compound & symmetry & case & method & remark & result \\
\hline
Y3Si & R-3m & - & vdW-DF & - & near-Fermi-level density of states (DOS, window half-width ≈ 0.2 eV) 1.719 states/eV per atom; average v$_{F}$ 1.985 10⁵ m/s \\
rhombohedral BaLi$_{4}$Sb$_{2}$ & No. 166 & +4.5% shear deformation between [0001] and [11$\bar{2}$0] & HSE03 & - & computed min. direct gap 1.502 eV; optical transition energy (median) 3.711 eV \\
rhombohedral In$_{5}$N$_{3}$Sb$_{2}$ & No. 160 & - & r2SCAN & doubtful & near-Fermi-level density of states (DOS, window half-width ≈ 0.2 eV) 0.281 states/eV per atom \\
MgZrZn & P4/nmm & - & BEEF-vdW & - & elastic constant C$_{44}$ 55.43 GPa \\
rhombohedral LuOF (lutetium oxyfluoride) & No. 166 & - & HSE06 & - & computed band gap E$_{g}$ 6.87 eV \\
triclinic Cs$_{2}$PbO$_{2}$ & No. 2 & - & r2SCAN & - & cell parameter a 7.873 Å; unit cell dimension b 8.144 Å; c 10.96 Å; volumetric mass density 5.793 g/cm3; average distance from each atom to its closest neighbor 2.477 Å \\
rhombohedral Cd$_{2}$Pb$_{3}$S$_{3}$Se$_{2}$ & No. 166 & - & AM05 & doubtful: it includes the strain energy of another functional's geometry & formation enthalpy -0.55 eV per atom \\
Sc3Ti5N8 & R-3m & +1% uniaxial strain along [1-100] & N12 & - & near-Fermi-level density of states (DOS, window half-width ≈ 0.4 eV) 0.385 states/eV per atom \\
tetragonal MgLa$_{2}$CoC & No. 123 & - & HSE06 & - & lowest zone-centre optic mode frequency (negative when imaginary) 33.73 cm^-1 \\
orthorhombic CdSnSb$_{2}$ & No. 38 & - & LDA & - & computed band gap E$_{g}$ 0.00 eV \\
triclinic C$_{10}$H$_{24}$Cu$_{2}$N$_{4}$O$_{8}$ & No. 2 & - & r2SCAN+D4 & not the ground state & computed band gap E$_{g}$ 1.19 eV \\
cubic Co$_{3}$PtAl$_{4}$ & No. 229 & - & MS-B86bl & - & near-Fermi-level density of states (DOS, window half-width ≈ 0.2 eV) 0.344 states/eV per atom; spin polarization near the Fermi level 45.68 %; highest spin moment of any atom 0.738 Bohr magnetons \\
ZrCdMg2 & P4/mmm & - & HSE12+SOC & - & V/N 21.3 Å3/atom \\
trigonal Li$_{2}$SrO$_{2}$ & No. 164 & - & mBEEF & - & computed band gap E$_{g}$ 4.97 eV \\
MgGaAlS3Se & Cm & - & HSE06 & - & ΔE relative to the P1 configuration 17.64 meV atom⁻¹ \\
BeCu2GeS4 & I-4 & - & SOGGA & - & formation enthalpy -0.53 eV per atom \\